Calculated properties

(111) ZrCuGe₂ surface [P4/nmm]; r²SCAN; surface energy 1.48 J/m²
ML ZrS₂/AuAl₂(111); r²SCAN+rVV10 with HSE06 band edges (remark: this method failed a lab check: a barrier's change between two contacts, against spectra); electron barrier 0.333 eV; hole barrier 1.65 eV
Ta₂VO₆ [P4₂/mnm]; r²SCAN; energy of formation -2.97 eV per atom
ZrSi/AlSb(001) contact; r²SCAN with HSE06 band edges (remark: this method failed a lab check: a barrier's change between two contacts on one III–V crystal; this method failed a lab check: a barrier's change between two nitrides or other such compounds on Si or Ge); electron barrier 0.964 eV; hole barrier 0.607 eV
cotunnite-type CaF₂; r²SCAN+rVV10; density 3.58 g/cm³; energy above competing phases 24 meV/atom; cohesive energy 5.59 eV/atom [expt.: CaF2 (Fm-3m): cohesive energy = 1549 kJ/mol (atomization energy of the solid, per formula unit); CaF2 (cubic, Fm-3m): density = 3.18 g/cm³ (293 K)]
1L-CH/1L-ZrNBr; HSE06 with r²SCAN's spin-orbit shift (remark: unreliable, as it has next to no gap); computed lower sheet's gap 2.58 eV; computed upper sheet's gap 4.32 eV
MgS₀.₅Se₀.₂₅Te₀.₂₅/InP, (110) orientation, at the in-plane lattice constant of InP; HSE06+SOC (remark: this method failed a lab check: barrier for electrons); electron barrier from the first layer into the second -0.865 eV
hexagonal ZnS(10-10) [4H polytype] covered by tetragonal MoO₂(100); r²SCAN+rVV10; shortest distance across 1.99 Å; interface dipole -0.294 eV
tetragonal MgF₂(100)/cubic KBr(100) interface; r²SCAN+rVV10 with HSE06 band edges; valence offset (film less substrate) -3.43 eV; conduction offset (film less substrate) 0.683 eV
R-3m Sb2Te3(0001) on Pnma SrTa2O6(101); r²SCAN+rVV10; work of separation 0.349 J/m²; shortest distance across 2.71 Å; interface dipole 0.583 eV
Ag(111)/Mg-terminated cubic perovskite-type KMgF₃(001); r²SCAN+rVV10; spacing 2.92 Å
tetragonal ScVO₄(100) covered by bcc Na(110); r²SCAN+rVV10 (remark: this method failed a lab check: work of separation); work of separation 1.04 J/m²
rhombohedral RbLuSe₂(10-11)/tetragonal CuGaSe₂(110) interface, fit 2; r²SCAN+rVV10 with HSE06 band edges; valence offset (film less substrate) -0.212 eV; conduction offset (film less substrate) 1.08 eV
half-Heusler YPtSb(110) covered by body-centered tetragonal In(110), fit 3; r²SCAN+rVV10; shortest distance across 2.77 Å; interface dipole 0.476 eV
Heusler Co₂MnGe(111) covered by rhombohedral Bi(0001); r²SCAN+rVV10; work of separation 2.61 J/m²; shortest distance across 2.58 Å; contact potential 0.259 eV
orthorhombic BaAu₂P₄(001) covered by fcc Al(110); r²SCAN+rVV10; shortest distance across 2.39 Å
cubic GaP(110)/cubic Cu₃NbSe₄(110) interface; r²SCAN+rVV10 with HSE06 band edges; valence offset (film less substrate) -0.126 eV; conduction offset (film less substrate) -0.0619 eV
cubic RbAu(110) covered by trigonal ZrSe₂(0001); r²SCAN+rVV10; work of separation 0.409 J/m²; shortest distance across 2.90 Å; interface dipole 1.72 eV
hexagonal WC(10-11) covered by MoSi2-type TaNi₂(110), fit 4; r²SCAN+rVV10; work of separation 5.17 J/m²; shortest distance across 2.25 Å; contact potential 0.648 eV
F-43m GaP(110) on P2/c GdTaO4(001); r²SCAN+rVV10 with HSE06 band edges (remark: 4f levels left out); valence offset (film less substrate) 3.46 eV; conduction offset (film less substrate) 0.0723 eV
cubic CdS(110) covered by tetragonal Ba₂ZnN₂(110), fit 2; r²SCAN+rVV10; work of separation 0.841 J/m²; shortest distance across 2.28 Å; interface dipole -2.18 eV
hexagonal ScAl₃C₃(10-12)/rhombohedral Al₄C₃(0001) interface, fit 2; r²SCAN+rVV10 with HSE06 band edges; valence offset (film less substrate) 0.758 eV; conduction offset (film less substrate) -0.656 eV
SrZrO₃/SrSnO₃, (001) orientation, at the in-plane lattice constant of SrZrO₃; a dielectric-dependent hybrid+SOC; hole barrier from the first layer into the second 0.0692 eV; computed first layer's gap 5.93 eV; computed second layer's gap 4.02 eV
P63/mmc Ru(0001) on Pnma Pd3B(010); r²SCAN+rVV10; work of separation 3.84 J/m²; shortest distance across 2.65 Å; contact potential 0.639 eV